Simulation summary

| Compound | Symmetry | Case | Method | Remark | Result |
|---|---|---|---|---|---|
| wurtzite GaN | - | O–Sn defect pair (O<sub>N</sub>–Sn<sub>Ga</sub>), lowest-energy configuration for each charge state | r²SCAN | the pair may not be bound; not checked against measurements | ε(2+/0) − E<sub>v</sub> 1.89 eV; pressure coefficient of the (+2/0) transition level relative to the valence band maximum 4 meV/GPa; rate of change with pressure of E<sub>C</sub> − E<sub>T</sub> for the (+2/0) level 32 meV/GPa |
| amorphous SiBCN with 8% H (modelled as Si28B24N54C8H10) | - | reaction Si-N + HBr → Si-Br + H-N of one molecule with one Si-N bond, at one 1.77 Å bond picked for a low transition state and for a low product, with the attacked Si bonded to 3 N and 1 C, and the leaving N to 1 H, 1 B and 1 Si at angles of 108° and 146° to the bond, before the molecule comes | r2SCAN+rVV10 | the glass is a bond-switching model | atoms-in-molecules (AIM) charge on the Si undergoing attack 2.99 e; net atomic charge of the leaving N from Bader analysis -1.93 e |
| ordered Hf<sub>0.5</sub>Zr<sub>0.5</sub>O<sub>2</sub> | Pc, No. 7 | F–Y defect pair (F<sub>O</sub>–Y<sub>Hf</sub>), polar orthorhombic phase, Hf and Zr in alternate (001) planes, charge +1, spin 1/2, on the O site with 2 Hf and 1 Zr at a mean 2.11 Å, about C1 symmetry, nucleus: F with 1 Y at 2.20 Å, 1 Zr at 2.21 Å, 1 Hf at 2.23 Å and 1 O at 2.41 Å, part of the defect, 3.17 Å from the atom with the most spin | HSE06 | a lower, rearranged state exists | net unpaired spin inside the atomic Voronoi polyhedron -0.001 electrons |
| amorphous 1:3:6 indium-gallium-zinc oxide | - | Zn atom (bonded to 4 O; 3.60 Å from the defect) at an O vacancy holding one H (charge -1; as H on metal; the missing O was bonded to 4 Zn; nearest metals Zn at 1.6 Å, Zn at 1.8 Å, Zn at 1.8 Å, Zn at 2.3 Å and Zn at 3.1 Å) | r²SCAN | such values missed their lab check; a learned potential made the glass; metals trap two of the electrons, and in HSE06 such forms are almost never as stable as charge +1; the sign means little, as η is near 1 | C_Q (e²qQ/h) of ⁶⁷Zn -27.1 MHz; quadrupolar asymmetry parameter η<sub>Q</sub> 0.91 |
| adsorbed SiI<sub>3</sub>CH<sub>3</sub> splitting into adsorbed CH<sub>3</sub> and SiI<sub>3</sub> on the C54-TiSi<sub>2</sub>(131) slab (Si/Ti-terminated, axes a < b < c) | - | - | r2SCAN+rVV10//rev-vdW-DF2 | not checked against measurements; an adsorbate has partly split | reaction energy for separately adsorbed reactants and products -0.11 eV |
| an extra Co atom in amorphous Sc2O3 | - | charge +2, Fermi level at mid-gap, mean over cells' lowest sites | r2SCAN+rVV10 on r2SCAN geometries | not checked against measurements; a learned potential made the glass | incorporation energy with respect to bulk Co 0.73 eV; solution energy referenced to the isolated Co atom -4.16 eV |
| w-AlN | - | Re-for-Al substitution, total magnetic moment 0 μB for q = 0 and 1 μB for q = -1, metastable configuration at q = -1 | HISS | - | mass-weighted structural difference ΔQ = (Σ m<sub>i</sub> ΔR_i²)^½ between charge states 0 and -1 1.47 amu^½ Å; largest single-atom relaxation between charge states 0 and -1 0.13 Å |
| tetragonal molybdenum silicide MoSi<sub>2</sub> | I4/mmm, No. 139 | (001) cleavage through a layer of substitutional Ti on Mo sites, C11b, Ti areal density 2.44 atoms/nm², i.e. 1 per 4 primitive cells of the cleavage plane, no net charge, cleavage between layers separated by 1.33 Å, symmetric Si termination | r²SCAN | - | tensile stress across the cleavage plane when rigidly opened by 0.25 Å 26.2 GPa; tensile stress across the cleavage plane when rigidly opened by 0.45 Å 32.9 GPa; tensile stress across the cleavage plane when rigidly opened by 0.57 Å 33.8 GPa; tensile stress across the cleavage plane when rigidly opened by 0.65 Å 33.5 GPa; tensile stress across the cleavage plane when rigidly opened by 0.9 Å 30.2 GPa; tensile stress across the cleavage plane when rigidly opened by 1.4 Å 17.9 GPa |
| amorphous 5:1:3 indium-gallium-zinc oxide | - | In atom (with a share of the trapped electrons; neighbours O at 2.16, 2.24, 2.28, 2.31 and 2.34 Å; nearest metal In at 3.15 Å; 1.87 Å from the defect) at an O vacancy (charge 0; the missing O was bonded to 4 In; nearest metals In at 1.8 Å, In at 1.9 Å, In at 1.9 Å, In at 3.6 Å and In at 3.7 Å) | HSE06 on r2SCAN geometries | such values missed their lab check, which had only other elements; a learned potential made the glass | QCC C_Q for In-115 126 MHz; quadrupolar asymmetry parameter η<sub>Q</sub> 0.67 |
| the reaction cyclo[CH(O)CH2CH2CHCHCH2CH2CH]* + O* → cyclo[CCH(O)CH2CH2CHCHCH2CH2]* + OH* on Ir(100) | - | - | r2SCAN+rVV10//rev-vdW-DF2 | not checked against measurements | reaction energy for separately adsorbed reactants and products -1.07 eV |
| MoCl<sub>4</sub>/Si-terminated Mo<sub>3</sub>Si(110) with an I precoverage of 5.9 nm⁻² | - | in-plane cell area 1.35 nm² | r2SCAN+rVV10//rev-vdW-DF2 | a rough estimate, and no saddle | penetration barrier through the adlayer, relative to the gas-phase molecule 0.52 eV |
| Ge | Fd-3m | interstitial Pd at the 30° Shockley partial, Burgers vector 1/6⟨112⟩, line along ⟨110⟩, glide plane (111), core structure: glide set, with its core atoms paired along the line, one defect per 16.1 Å of line | dielectric-dependent r2SCAN hybrid on r2SCAN geometries | the same calculation in r2SCAN missed its lab check in Si; an electronic state is unsure | defect–dislocation interaction energy at defect charge q = 0, with attraction counted as positive 0.78 eV |